Computed values

Compound, Symmetry, Case, Method, Average displacement of first-nearest-neighbor atoms away from the defect site [Å], Maximum change in position of a host atom [Å]
orthorhombic manganese, Cmcm, "neutral vacancy (11-fold site), 24-atom supercell", PBEsol, -0.092, 0.491
NbW2MoS8, Pmm2, "neutral S vacancy (site 3 of 4), 24-atom cell", r²SCAN+D3(BJ), -0.060, 0.080